First-principles data

When orthorhombic LiSe in Cmce, No. 64 is calculated with B3LYP, the theoretical E_g is 2.16 eV.
We ran LDA on tetragonal LaPtGe₃ in I4mm, No. 107 and found that its theoretical E_g is 0.00 eV.
We ran LDA on rhombohedral ZnAlAsS in R3m, No. 160 and found that its theoretical E_g is 1.10 eV.
We ran HSE06 on tetragonal BaPdZn₂Si in I4mm, No. 107 (+4.5% [110]/[001] shear strain) and found that its theoretical E_g is 0.00 eV.
When rock-salt ZnO in Fm-3m is calculated with GW (G0W0@HSE06), the theoretical E_g is 3.21 eV. In experiments on ZnO (P63mc), the band gap is 3.2 eV (bulk).
When rhombohedral Na₂AgScCl₆ in R3̄, No. 148 is calculated with r²SCAN+D3(BJ)-ATM, the theoretical E_g is 3.29 eV.
When TiNBr in R-3m is calculated with r²SCAN0+SOC, the theoretical E_g is 2.24 eV.
We ran r2SCAN on tetragonal CsNaCdTe₂ in I4̄m2, No. 119 and found that its theoretical E_g is 1.67 eV.